DFT results

formula; symmetry; theory; remark; κ_ph,a (600 K, r2SCAN+U BTE) [W m-1 K-1]; κ_lat,b (600 K, BTE, r²SCAN+U) [W m-1 K-1]; phonon thermal conductivity in the c direction at 600 K from the BTE with r2SCAN+U force constants [W m-1 K-1]; maximum directional κ_L at 600 K from the r2SCAN+U phonon Boltzmann transport equation [W m-1 K-1]; average κ_L at 600 K without isotope scattering (r2SCAN+U, phonon BTE) [W m-1 K-1]
holmium orthoferrite (HoFeO3); Pnma, no. 62; r2SCAN+U; without scattering by spins; 2.81; 2.66; 2.93; 2.93; 2.81
Fe2AlO5B; Pbam, no. 55; r2SCAN+U; without scattering by spins; 3.40; 3.52; 7.07; 7.07; 4.77